Simulation summary

## Cd$_{2}$HgMg$_{2}$S$_{5}$ [R3m, No. 160]
GAM results
hole conductivity effective mass (directional harmonic mean): 0.540 m_e

## GaMgTiZn [Pmmm, No. 47]
HSE06 results
remark: without LO-TO splitting
highest-frequency Γ mode without LO–TO splitting: 323 cm⁻¹

## BCY$_{10}$ [C2/m, No. 12]
PBEsol results
atomic volume: 27 A^3/atom

## Cd6BeS7 [R3m]
r2SCAN results
hole conductivity effective mass (directional harmonic mean): 0.486 m_e
VRH shear modulus G: 12.02 GPa
E$_{Hill}$: 33.88 GPa
elastic stiffness c11: 73.53 GPa
elastic stiffness c12: 58.90 GPa

## Br$_{3}$ClCs$_{2}$I$_{2}$Sn [Fmm2, No. 42]
r2SCAN results
mean nearest-neighbour distance of Cl: 2.477 Å

## Se$_{3}$Te$_{2}$Zn$_{5}$ [Imm2, No. 44]
HSE06 results
heat of formation: -0.8 eV/atom

## AgAlSe$_{2}$ [P$\bar{4}$m2, No. 115], ε$_{biax}$ = +1.5% in the (001) plane, all other strains zero
PET-OMAD-S (machine-learned potential) results
total energy per atom referenced to zero strain: 4.007 meV atom⁻¹
⟨σ$_{∥}$⟩ (tension positive): 1.742 GPa

## MgSnPBi [I212121]
PET-OMAD-S (machine-learned potential) results
VRH shear modulus G: 14.40 GPa
E$_{Hill}$: 38.64 GPa
Poisson's ratio (Hill): 0.342
polycrystalline longitudinal sound velocity: 3.345 km s⁻¹
transverse acoustic velocity v$_{T}$ in polycrystalline form: 1.640 km s⁻¹
Debye temperature from elastic constants: 177.1 K

## TiVMoCo [Imm2]
vdW-DF2 results
atomic volume: 15 A^3/atom

## AgBaSiZn$_{2}$ [I4mm, No. 107]
HSE06 results
atomic volume: 22 A^3/atom

## Ge$_{4}$S$_{6}$SeTe [R3m, No. 160]
r2SCAN results
density: 4.484 g/cm3
mean NN distance: 2.458 Å
unit cell dimension a: 7.237 Å
c-axis lattice parameter: 16.89 Å
mean distance d$_{avg}$ of the 6 nearest atoms from the Ge site: 2.490 Å

## Mg$_{3}$N$_{6}$Ti$_{2}$Zr [C2/m, No. 12]
r2SCAN-L results
hole conductivity effective mass (directional harmonic mean): 0.463 m_e
mixing energy relative to MgTiN$_{2}$ and MgZrN$_{2}$ in the R$\bar{3}$m structure: 22.26 meV atom⁻¹

## AuB$_{4}$ [R$\bar{3}$m, No. 166]
r2SCAN results
heat of formation: 0.6 eV/atom

## Al$_{5}$As$_{6}$In [P$\bar{3}$1m, No. 162], -2% uniaxial deformation along [1$\bar{1}$00]
BEEF-vdW results
atomic volume: 20 A^3/atom

## Mg$_{2}$SiTe$_{4}$ [I$\bar{4}$2m, No. 121]
PBEsol results
static dielectric constant κ: 9

## AlCoIrTa [R3m, No. 160]
PBEsol results
computed VBM–CBM gap: 0.0 eV